Sc2BiSbSe4Te2 in Cm, no. 8 was studied in PET-OMat-S+D3(BJ) (machine-learned potential), where its V/N equals 26.5 A^3/atom.